## a-InGaZnO4 (low density, 5.24 g/cc), O atom (bonded to 2 Ga and 1 Zn; 3.70 Å from the defect) at an O vacancy holding one H (charge -1; as H on metal; the missing O was bonded to 2 In and 2 Zn; nearest metals In at 1.7 Å, Zn at 1.8 Å, In at 2.1 Å, Zn at 2.3 Å and Ga at 3.4 Å)
HSE06 on r2SCAN geometries results
remark: such values missed their lab check; a learned potential made the glass; it may ionize in a larger cell; metals trap two of the electrons, and in HSE06 such forms are almost never as stable as charge +1
C_Q(¹⁷O): 4.50 MHz

## amorphous SiO2 with 4.1 OH per nm², reaction O-H* + SiH3Cl → O-SiH3* + HCl, 1.45 nm² cell, gas at 10 Pa
transition-state theory on optB88-vdW//r2SCAN+rVV10 results
remark: r2SCAN+rVV10 missed its lab check on sticking probabilities; one patch of a glass that a learned potential made; the adsorbed and transition states count from slightly different forms of the surface; the reference surface relaxed to a lower form; the slab has a lower form
Arrhenius activation energy referenced to the adsorbed state at 250 °C: 1.09 eV
log10 of the first-order rate constant for reaction of the adsorbed species, in s⁻¹, at 250 °C: 0.9

## amorphous 1:3:2 indium-gallium-zinc oxide, O atom (bonded to 3 Ga; 3.29 Å from the defect) at an O vacancy holding two H (charge 0; as two H on metals; the missing O was bonded to 1 In, 1 Ga and 2 Zn; nearest metals Zn at 1.7 Å, Ga at 1.9 Å, Zn at 2.3 Å, In at 2.4 Å and Zn at 3.5 Å)
r²SCAN results
remark: such values missed their lab check; a learned potential made the glass; the sign means little, as η is near 1
C_Q(¹⁷O): 4.69 MHz
quadrupolar asymmetry parameter ηQ: 0.98

## Ir(111) with one fcc-bound O atom per four top-layer Ir atoms (2×2 periodicity), Cl atom (bonded to Hf; one of 2 alike) of intact adsorbed HfCl4, areal coverage of 0.98 per square nanometer
r2SCAN ΔSCF on r2SCAN+rVV10 geometries results
remark: its lab check passed, but had no case like this
Fermi-referenced Cl 2p3/2 XPS binding energy calibrated to a single measured peak: 197.95 eV

## splitting of the germanium–hydrogen bond of Ge(SiH3)(OH)2–H (a cluster mimicking SiGe) by the HF2⁻ anion in water, associative attack at 1 molar etchant, with 3 more water molecules included explicitly
B3LYP-D4/C-PCM results
remark: this method missed its lab check; ωB97M-V's barriers for Ge and SiGe are far above those from measured etch rates
free energy rise between the two structures that determine the ωB97M-V barrier (25 °C): 117.3 kJ mol⁻¹

## CH3 on Mo(110), lateral cell area: 1.12 nm²
optB88-vdW//rev-vdW-DF2 results
average adsorption energy per adsorbate at a coverage of 10.7 nm⁻² (negative if bound): -1.91 eV

## a stack of MoS2, WS2 and WS2 (bottom to top) in AbA BaB CbC stacking, sites lettered from the bottom, anions in capitals, strained to a common lattice
optB86b-vdW results
remark: not checked against measurements
cell parameter a: 3.166 Å
layer-layer binding energy per vdW interface: 25.11 meV/Å^2
Δφ (electrostatic potential in vacuum, above minus below): 91.3 mV
vertical 2D polarization (up is positive): 0.808 pC/m

## reaction RhCp(CO)2* → Rh(cyclo[CCHCHCHCH])(CO)2* + H* on Si-terminated MnP-type RhSi(011) (axes b < a < c)
RPBE//rev-vdW-DF2 results
ETS − EIS, with the adsorbed reactant as initial state: 1.50 eV
transition-state energy referenced to the vapour-phase reactant: 1.05 eV